First-principles data

B1-phase AlN with Be occupying 16.7% and Hf occupying 16.7% of cation sites, fully relaxed Al32Be8Hf8N48 supercell, one special quasi-random structure; LDA (remark: the same calculation in r2SCAN+rVV10 missed its lab check); energy relative to the wurtzite phase 138.8 meV per formula unit
a-Al2O3 with a surface OH coverage of 7.2 per nm², reaction O-H* + CoCp(CO)2 → O-Co(CO)2* + CpH (CoCp(CO)2 = dicarbonyl(cyclopentadienyl)cobalt), cell footprint 1.11 nm²; rev-vdW-DF2//r2SCAN+rVV10 (remark: r2SCAN+rVV10 missed its lab check on barriers; one patch of a glass that a learned potential made; the slab has a lower form); transition-state energy (relative to the separated reactants) 0.70 eV
amorphous mixed oxide of indium, gallium and zinc in the atomic proportions 1:2:1, O atom (neighbours Ga at 1.85 Å (which has 4 O), Zn at 1.95 Å (4 O), In at 2.09 Å (4 O); 3.35 Å from the defect) at an O vacancy (charge 0; the missing O was bonded to 1 In, 2 Ga and 1 Zn; nearest metals Ga at 1.6 Å, In at 1.6 Å, Zn at 1.9 Å, Ga at 3.2 Å and Ga at 3.2 Å), broadened by 1 eV, energy scale aligned to the experimental peak of ZnO; r2SCAN with a full core hole (remark: such values missed their lab check; a learned potential made the glass; includes a lasting rearrangement of the glass); onset of the O K-edge absorption (where the cross-section reaches 0.25 Mb) 532.01 eV; centroid of the O K-edge absorption (over 528 to 548 eV) 538.40 eV; peak energy of the O K-edge absorption (the only peak) 536.3 eV
low quartz (silica), H-C pair (H(i)–C(Si)), charge 0, spin 1/2, about C1 symmetry, nucleus: Si with 4 O at 1.61 to 1.65 Å, 2.66 Å from the atom with the most spin; HSE (remark: this charge is never the stable one; the isotropic part lacks core polarization); isotropic ²⁹Si hyperfine coupling a -10.5 MHz; axial ²⁹Si hyperfine coupling b (A∥ = a + 2b) -1.72 MHz
GeH2Cl + H⁺ + 2e⁻ channel in the electron ionization of gas-phase GeH3Cl; CCSD(T)//ωB97X-D3(BJ) (remark: not checked against measurements); thermochemical threshold energy at 0 K 17.16 eV
low-density a-InGaZnO4 (ρ = 4.75 g/cm³), Ga atom (bonded to 4 O; 2.72 Å from the defect) at an O vacancy (charge 0; the missing O was bonded to 1 In, 1 Ga and 1 Zn; nearest metals In at 1.5 Å, Zn at 1.7 Å, Ga at 2.7 Å, Zn at 2.9 Å and Zn at 3.5 Å); r²SCAN (remark: such values missed their lab check; a learned potential made the glass; includes a lasting rearrangement of the glass); quadrupole coupling C_Q of ⁷¹Ga 26.4 MHz; field-gradient asymmetry η 0.54
native oxide of molybdenum, modeled as amorphous MoO3 with 4.1 OH per nm², reaction O-H* + MoCp2H2 → O-MoH(C5H5)2* + H2 (MoCp2H2 = bis(cyclopentadienyl)dihydridomolybdenum), cell footprint 1.46 nm²; rev-vdW-DF2//r2SCAN+rVV10 (remark: not checked against measurements; one patch of a glass that a learned potential made); reaction energy (from the separated reactants to the separated products) -1.16 eV
a shorted capacitor of tetragonal (P4mm) BaTiO3 (001) between Pt(001) electrodes, 13 cation planes thick, ending in BaO, fcc Pt strained to fit the film, abrupt single-domain model; PBEsol on r2SCAN+rVV10 geometries (remark: the same calculation in r2SCAN+rVV10 missed its lab check; includes any change in the interface's bonding); change in the electron barrier on polarization switching (pointing away from the electrode minus toward it) -0.38 eV
β-Si3N4 (P63/m), C on Si's site next to interstitial H, net spin 0 μB at charge -1 and 1 μB at charge -2; HSE (remark: it has rearranged away from the named sites; one charge is never the lowest (negative U); such energies were too low in their lab check); vertical photoionization energy (electron release from charge -2) 2.96 eV; vertical emission energy if radiative (hole capture at charge -2) 2.80 eV
pentatitanium trisilicide (P63/mcm), interstitial Ti (Ti(i)); RPBE + transition-state theory with r2SCAN vibrations (remark: the same calculation in r2SCAN missed its lab check on diffusion in compounds; its lowest form is Ti on Si's site plus Si interstitial; a lower path may exist; uses lower magnetic states in which it wasn't relaxed); log10 of the defect's own diffusion coefficient in cm²/s at 300 °C (in the basal plane) -23.4
an extra Rh atom in amorphous W36Si14N50, relaxed from the largest voids, mean over sites; r²SCAN (remark: not checked against measurements; a learned potential made the glass; the glass settled further at some sites); solution energy (against bulk Rh) 0.44 eV
gaseous W(OOH)F5; ωB97X-D3(BJ); dipole moment 3.33 D
a 4-layer stack of WS2 in AbA CaC BcB CbC stacking, sites lettered from the bottom, anions in capitals; LDA (remark: not checked against measurements); valence band maximum relative to the vacuum above -5.241 eV; conduction band minimum relative to the vacuum above -4.273 eV
the reaction AlH2(dmap)* → AlH2* + dmap* on Al/Ni-terminated NiAl(110), dmap: 1-dimethylamino-2-propoxide; harmonic transition-state theory on r2SCAN+rVV10//rev-vdW-DF2 (remark: the same calculation in rev-vdW-DF2 missed its lab check on barriers; only an estimate, as no saddle converged); log10 of the forward rate constant in s⁻¹ (200 °C) -3.5; log10 of the forward rate constant in s⁻¹ (300 °C) -0.6; log10 of the forward rate constant in s⁻¹ (400 °C) 1.5; log10 of the backward rate constant in s⁻¹ (300 °C, per site at unit coverages) 6.0; log10 of the reaction probability per collision from the gas (300 °C) 0.0
SiC (F-43m), N on C's site at the intrinsic stacking fault on (111), charge +1; PBEsol on rescaled r2SCAN geometries (VASP) (remark: not checked against measurements; uncertain by about 0.01 eV from the potential step across the fault); segregation energy (on the site nearest the fault plane, negative if bound, from the side of the polar fault on which the guest's energy is lower) 0.181 eV; segregation energy (on the lowest site near the fault, negative if bound, from the side of the polar fault on which the guest's energy is lower) 0.007 eV
H-terminated Si(100)-(2×1), one H per surface dimer atom, reaction Si-H* + HfCl4 → Si-Cl* + HfHCl3 at a full inhibitor layer of butylphosphonic acid (bound by BuPO3H2 + H* → PC4H10O3* + H2; 5.1 per nm²), cell footprint 1.18 nm²; HSE06-D3(BJ)//r2SCAN+rVV10 (remark: not checked against measurements); reaction energy (from the separated reactants to the separated products) 2.60 eV